Calculated properties

| formula | case | functional | remark | position of the Γ conduction-band minimum relative to E_c before doping [eV] | dopant-induced change in the offset of the zone-center conduction valley from the band edge [eV] | energy of the conduction valley at 0.94 of the way from Γ to M relative to the band edge in the undoped host [eV] | change on doping in the energy of the conduction valley at 0.94 of the way from Γ to M relative to the band edge [eV] |
|---|---|---|---|---|---|---|---|
| GaAlAs2 (P-4m2) with Mg on 3.12% of the Ga sites (3.4×10²⁰ cm⁻³) | ordered alloy, periodic array of neutral dopants, at the undoped r2SCAN lattice, no spin-orbit coupling | r2SCAN meta-GGA | not checked against measurements | 0.074 | -0.003 | 0.304 | -0.018 |